Simulation summary

Task: estimate the DFT (r2SCAN) result for Gd1 Mg1 Pd1 [P-62m, No. 189].
Answer: rigidity modulus 22.3 GPa, E 60.9 GPa, Poisson's coefficient ν 0.36, theoretical density 7.24 g/cm^3, inverse volume compressibility 73.4 GPa and universal elastic anisotropy (A_U) 0.71

Task: estimate the DFT (r2SCAN) result for cubic perovskite RbHgF3.
Answer: rigidity modulus 16.1 GPa, E 44.4 GPa, Poisson's coefficient ν 0.38, theoretical density 6.09 g/cm^3, inverse volume compressibility 60.5 GPa and universal elastic anisotropy (A_U) 1.9

Task: estimate the DFT (r2SCAN) result for BaSrZnGe [F-43m].
Answer: rigidity modulus 23.5 GPa, E 56.7 GPa, Poisson's coefficient ν 0.21, theoretical density 4.88 g/cm^3, inverse volume compressibility 32.3 GPa and universal elastic anisotropy (A_U) 0.03

Task: estimate the DFT (r2SCAN) result for Ge1 Pt4 Si3 Sr2 [P-4m2, No. 115].
Answer: rigidity modulus 41.5 GPa, E 112 GPa, Poisson's coefficient ν 0.35, theoretical density 9.91 g/cm^3, inverse volume compressibility 124 GPa and universal elastic anisotropy (A_U) 1.3